Computed values

compound; space group; system; theory; remark; highest Γ-point phonon frequency [cm⁻¹]
Cu2CaGeS2Te2; Fmm2; -; SevenNet-l3i5 (machine-learned potential); without LO-TO splitting; 313
Cr2LaSi2C; P4/mmm, no. 123; uniaxial [001] strain of -0.5%; r2SCAN meta-GGA; without LO-TO splitting; 498
Ga4CO4; I-4; +1% uniaxial strain along [110]; r2SCAN meta-GGA; without LO-TO splitting; 771
MgInAlSe4; I-4; -; DFT (PBEsol); without LO-TO splitting; 363
Ta5Al; Cmmm; -; DFT (PBEsol); without LO-TO splitting; 297
CrWSi2C4; P3m1, no. 156; lattice fixed to that of WMoSi2C4; DFT (PBEsol); without LO-TO splitting; 762
ilmenite-type zinc metastannate; R-3, no. 148; uniaxial [0001] strain of +2.4%; PET-MAD-S 1.6 (machine-learned potential); without LO-TO splitting; 622
CdInScSe3; Cmcm, no. 63; -; r2SCAN meta-GGA; "doubtful: this method may have relaxed the cell to another structure than the given one; without LO-TO splitting"; 257
ZnAgAsO4; I-4, no. 82; -; DFT (PBEsol); without LO-TO splitting; 790
PbCd3Te4; Cm; -; PET-OMAD-S (machine-learned potential); without LO-TO splitting; 159
InPd3Pt4; I4/mmm, no. 139; -; SevenNet-0 (machine-learned potential); without LO-TO splitting; 152
YCdRbBr6; P312, no. 149; -; PET-OMAD-S (machine-learned potential); without LO-TO splitting; 201